Calculated properties

* gas-phase electron-impact dissociative ionization PtH + e⁻ → Pt⁺ + H + 2e⁻: B2GP-PLYP-D3(BJ)//ωB97X-D3(BJ) (remark: not checked against measurements) thermochemical onset at 0 K 12.30 eV
* α-cristobalite SiO2(101) with 4.9 single silanols per nm², band of the O-H stretch of OH bonded to Si (one mode per cell) at the reacting site after the step O-H* + SiH3(NiPr2) → O-SiH3* + HNiPr2, 1.6 nm² cell: DFT (PBEsol) (remark: not checked against measurements; the product may have lower forms) infrared intensity per cell for polarization perpendicular to the surface 72 km/mol
* Al3 cluster adsorbed on monolayer WSe2, most favorable adsorption geometry found, cluster unreacted with the surface: r2SCAN+rVV10 (remark: this method missed its lab check) E_f/atom, referenced to the bulk metal 2.01 eV, binding energy per atom relative to free atoms (positive = bound) 1.73 eV
* InGaZnO4 [P2/m], defect pair of substitutional N on the O site and substitutional Si on the Ga site, Ga and Zn ordered in rows, charge 0, C1 symmetry, local vibrational mode: the highest of 4, shared by the defect's N and Si: r2SCAN meta-GGA (remark: its lab check passed, but had no case like this) harmonic wavenumber 914 1/cm, harmonic frequency with the defect's ²⁸Si replaced by ³⁰Si 905 1/cm, localised-mode wavenumber in the harmonic approximation for ¹⁵N rather than ¹⁴N on the defect's N site 894 1/cm
* amorphous Ga-Zn-O with Ga:Zn = 1:1, O atom (bonded to 1 Ga and 3 Zn at 1.84 to 2.14 Å), sample 2, generated by quenching, no defect introduced: LAK on r2SCAN geometries (remark: such values missed their lab check; a learned potential made the glass) ¹⁷O NMR quadrupolar coupling parameter C_Q 2.40 MHz
* O2_i molecule in a-In-Ga-Zn-O at an In:Ga:Zn atomic ratio of 1:2:1, at a site beside a void where it rests at charge 0 as a triplet O2 molecule, with O bonded to In at 2.59 Å, and O bonded to In at 2.45 Å: DD-PBE0 (remark: a learned potential made the glass; not checked against measurements, and a related check on crystals missed; one site in one model) E_CBM - E(0/2-) 1.41 eV
* reaction HfCl4* + Si* → HfCl3* + SiCl* on Si-terminated HfSi(210) (axes b < c < a): harmonic transition-state theory on RPBE//rev-vdW-DF2 (remark: the barrier may be too low, as DFT didn't follow the whole path) log10 of the forward reaction rate per site in s⁻¹ at unit coverages and 200 °C -3.7, log10 of the forward reaction rate per site in s⁻¹ at unit coverages and 300 °C -0.9, log10 of the forward reaction rate per site in s⁻¹ at unit coverages and 400 °C 1.1, log10 of the reverse reaction rate per site in s⁻¹ at unit coverages and 300 °C 1.6
* gaseous TiCpBr3, name: tribromo(cyclopentadienyl)titanium: r2SCAN-D4//ωB97X-D3(BJ) (remark: not checked against measurements) IE_v 8.91 eV, adiabatic ionization potential 9.14 eV, VEA 1.61 eV, EA (adiabatic) 2.09 eV, anion VDE 2.25 eV
* Si(OCH3)3(CH2CH2CH3) + cyclo-(OSiH2OSiH2OSiH2) → Si(OCH3)2(CH2CH2CH3)(OSiH2OSiH2OSiH2OCH3) transition state (gas phase), singlet path, step 2 of 2; second reactant: a molecular model of a siloxane ring of three Si; surface modeled: silica: ωB97X-D3(BJ) Si-O distance, longer of the reaction's new bonds 1.84 Å, MBO of the longer Si–O bond formed by the reaction 0.64
* Ru(acac)2(CO)2 adsorbed on Ru(10-15), acac: acetylacetonate: rev-vdW-DF2 (remark: this method missed its lab check on binding energies; some starts fell apart, so it may be short-lived) adsorption free energy in the harmonic approximation at 200 °C and 10 Pa -1.77 eV, adsorption free energy in the harmonic approximation at 300 °C and 10 Pa -1.41 eV, adsorption free energy in the harmonic approximation at 400 °C and 10 Pa -1.06 eV
* gas-phase reaction Ga(NMe2)(OH)2 → Ga(NMe2)(OH) + OH: PBE0-D3(BJ) r(Ga-O), leaving ligand, reactant geometry 1.777 Å, summed Wiberg-Mayer bond order to the departing ligand 0.84, relaxed force constant of the cleaved bond, before cleavage 370 N/m, q_Bader(LG), reactant (LG = leaving group) -0.65 e, electronic dissociation energy with fragments kept at their geometries in the reactant 428 kJ/mol
* CO adsorbed on the Ir(211) surface: rev-vdW-DF2 ΔZPE of adsorption 0.08 eV, q_Bader(ads) -0.16 e, adsorption-induced work function change at a coverage of one adsorbate per 1.09 nm² 0.20 eV, highest adsorbate normal-mode frequency (harmonic approximation) 1982 1/cm
* Si-terminated (021) surface of C49-TiSi2 (indexed with a < c < b) with a layer of adsorbed Br atoms, lateral cell area: 1.36 nm²: rev-vdW-DF2 (remark: not checked against measurements) average formation energy per adsorbate at a coverage of 0.7 nm⁻², relative to gas-phase Br2 -2.05 eV, average formation energy per adsorbate at a coverage of 3.7 nm⁻², relative to gas-phase Br2 -1.98 eV, average formation energy per adsorbate at a coverage of 5.2 nm⁻², relative to gas-phase Br2 -1.92 eV, average formation energy per adsorbate at a coverage of 7.4 nm⁻², relative to gas-phase Br2 -1.80 eV
* ZrSi2 [Cmcm], vacancy-mediated Si self-diffusion jump, 2.39 Å hop between symmetry-equivalent Si sites (Wyckoff 4c, shortest bond Si–Si 2.39 Å), jump vector (0, -0.1, -0.5) in fractional coordinates: LAK + a wind-force scattering model (remark: the same calculation in r2SCAN missed its lab check; the calculated sign isn't robust; its sign is often wrong in transition metals) K (= Z*w·ρ, j ∥ jump direction, negative along the electron flow) -14 micro-ohm cm
* the reaction IrF6* → IrF5* + F* on Si-terminated IrSi(011) (axes b < a < c): RPBE//rev-vdW-DF2 (remark: this method puts whole depositions too far uphill) energy of reaction with all species adsorbed separately -2.27 eV
* amorphous In-Ga-Zn-O (In:Ga:Zn = 4:1:1), In atom (bonded to 5 O; 3.89 Å from the defect) at an O vacancy holding one H (charge +1; as H on metal; the missing O was bonded to 3 In and 1 Zn; nearest metals Zn at 1.9 Å, In at 2.1 Å, In at 2.2 Å, In at 2.4 Å and In at 3.6 Å): r2SCAN meta-GGA (remark: not checked against measurements; a learned potential made the glass; without the cell's charged background, about 0.2 eV higher per unit of positive charge; with the core hole its sign may differ) initial-state In 1s core-level shift (CLS) from the mean In binding energy in the defect-free film 0.35 eV, initial-state chemical shift of the In 1s XPS binding energy from the same atom's defect-free value 0.02 eV